Simulation summary

compound, symmetry, system, functional, remark, formation energy [eV]
Nb4VSi3, C2/c, "neutral Si vacancy (next to 8 Nb and 2 V), 32-atom cell, from the pure elements", DFT-r2SCAN, -, 4.3
ordered In0.2Al0.8Sb, "I-4m2, no. 119", "neutral Al(i), supercell size: 30 atoms, reference: pure elements", DFT-r2SCAN, -, 2.6
Ag5In2Sn, "Pmmm, no. 47", "neutral Ag(Sn), supercell size: 32 atoms, reference: pure elements", r2SCAN+SOC, doubtful: it includes the strain energy of another functional's geometry, -0.4
In3Ga2Al3As8, Cm, "neutral As-on-Al antisite (site 2 of 3), 48-atom cell, from the pure elements", DFT-r2SCAN, -, 2.5
Ti6WIr5, "Cmmm, no. 65", "neutral V(Ir) (site 1 of 3), supercell size: 36 atoms, reference: pure elements", vdW-DF2, doubtful: it includes the strain energy of another functional's geometry, 1.2
Ta2Nb5, "C2/m, no. 12", "neutral Nb(Ta), Nb-rich case, periodic cell with 28 atoms", SevenNet-l3i5 (machine-learned potential), -, 0.0
K2TlInO4, "P2/m, no. 10", "neutral In(Tl), supercell size: 32 atoms, reference: pure elements", DFT-r2SCAN, -, -2.5
MgZr6Bi2, "P31m, no. 157", "neutral Mg(Zr) (12-fold site), supercell size: 27 atoms, reference: pure elements", DFT (LDA), doubtful: it includes the strain energy of another functional's geometry, 0.3
Ti2Al5, P-1, "neutral Al-on-Ti antisite, 28-atom cell, Al-rich", PET-OMat-S (machine-learned potential), -, -0.5
Zn7Al, "C2/m, no. 12", "neutral V(Zn) (next to 4 Al and 8 Zn), Al-rich case, periodic cell with 32 atoms", DFT-r2SCAN, doubtful, 0.3
Pd13Tl9, P-3m1, "neutral Pd interstitial, 44-atom cell, Tl-rich", r2SCAN+SOC, doubtful: it includes the strain energy of another functional's geometry, 1.2
YZr3Al8, "P3m1, no. 156", "neutral V(Al) (site 2 of 4), supercell size: 36 atoms, reference: pure elements", DFT-r2SCAN, -, 2.6
MgZn6Te7, "R3m, no. 160", "neutral Te(Zn) (site 6 of 6), supercell size: 42 atoms, reference: pure elements", DFT-PBEsol, -, 2.5
Mg2YSi2, "P4/mmm, no. 123", "neutral V(Y), supercell size: 30 atoms, reference: pure elements", PET-MAD-S 1.6 (machine-learned potential), -, 3.7
MgScPt4Si2, "Amm2, no. 38", "neutral V(Si) (9-fold site), supercell size: 24 atoms, reference: pure elements", optB88-vdW, doubtful: it includes the strain energy of another functional's geometry, 1.5
LiAg2NbSe4, "P-42m, no. 111", "neutral Se(Nb), supercell size: 32 atoms, reference: pure elements", DFT-HSE06, doubtful: it includes the strain energy of another functional's geometry, 6.2
Al6PAs3Sb2, "Pm, no. 6", "neutral Li(i), supercell size: 24 atoms, reference: pure elements", PET-OMat-S (machine-learned potential), -, -0.2
Y8AuGe5, "I-4, no. 82", "neutral V(Y) (next to 1 Au and 2 Ge), supercell size: 28 atoms, reference: pure elements", DFT-PBEsol, -, 2.6
Ti10Si7, P-31m, "neutral Si interstitial, 34-atom cell, Si-rich", DFT-HSE06, doubtful: it includes the strain energy of another functional's geometry, -0.5
LiRuF6, "P312, no. 149", "neutral V(F), supercell size: 24 atoms, reference: pure elements", SevenNet-l3i5 (machine-learned potential), -, 3.0
La2Pt3Zn2, "P21/m, no. 11", "neutral La(i), supercell size: 28 atoms, reference: pure elements", DFT-PBEsol, -, 2.7
TiSn3S5Se3, "P1, no. 1", "neutral V(S) (site 3 of 5), supercell size: 24 atoms, reference: pure elements", rVV10, -, 1.4
PbCd3Se2Te2, "Pm, no. 6", "neutral V(Cd) (site 1 of 3), supercell size: 32 atoms, reference: pure elements", DFT-r2SCAN, -, 2.2
YSiO, "R-3m, no. 166", "neutral N(i), supercell size: 24 atoms, reference: pure elements", DFT-PBEsol, -, 0.6
MgV3O4F4, "Pm, no. 6", "neutral Vac(V) (next to 6 O), supercell size: 24 atoms, reference: pure elements", DFT-PBEsol, -, 2.9
YbNi4P2, "P42/mnm, no. 136", "neutral Ni(P), supercell size: 28 atoms, reference: pure elements", DFT-r2SCAN, -, 2.9
Sr2PtNiO6, "R-3, no. 148", "neutral Pt(Ni), supercell size: 40 atoms, reference: pure elements", DFT-r2SCAN, -, 0.7
TiNb2Mo4Al, "R-3m, no. 166", "neutral Al(Nb), supercell size: 32 atoms, reference: pure elements", DFT (LDA), doubtful: it includes the strain energy of another functional's geometry, 0.2
Ba2MgAg3Zn4, "P-4m2, no. 115", "neutral V(Ag) (4-fold site), supercell size: 30 atoms, reference: pure elements", SOGGA, doubtful: it includes the strain energy of another functional's geometry, 1.0
HfTi3Ni3Si5, "Pm, no. 6", "neutral V(Ti) (next to 4 Ni, 6 Si and 2 Ti), supercell size: 24 atoms, reference: pure elements", DFT-PBEsol, -, 2.3
HfNbIn, "I4mm, no. 107", "neutral V(In), supercell size: 27 atoms, reference: pure elements", DFT-r2SCAN, -, 2.3
ordered Hf0.5Zr0.5TaGe, "I4mm, no. 107", "neutral Zr(Ta), supercell size: 30 atoms, reference: pure elements", DFT-HSE06, doubtful: it includes the strain energy of another functional's geometry, 0.2